AuAlTeSe (space group P4/nmm)
functional: PBEsol
remark: doubtful
unit cell dimension c: 12.52 Å

Hg5S4Te (space group I-4m2), +2% (100) biaxial strain
functional: r²SCAN
unit cell dimension c: 30.58 Å
crystallographic density Dx: 7.346 g/cm^3
average nearest-neighbour interatomic distance: 2.624 Å
d_min(S–first shell): 2.596 Å
longest S–X distance (X = first-shell neighbor): 2.614 Å
εzz (z normal to the (100) plane): -1.994 %